Computed values

[r²SCAN] triclinic FrSbBrF3 (#2): m*h (10° off [110]) = 2.8 m_e, hole mass 11° off the a-axis = 16 m_e
[r²SCAN] orthorhombic AlCa2Si (#38): bulk elastic modulus = 47 GPa
[r²SCAN] tetragonal AlMnPd2 (#123): imaginary part of the dielectric constant due to interband transitions at 3 eV = 13, imaginary part of the dielectric constant due to interband transitions at 5 eV = 6.9
[r2SCAN+rVV10] TlUCl6 (C2/m): nearest-neighbour U–Cl distance = 2.52 angstrom, nearest-neighbour Tl–Cl distance = 3.36 angstrom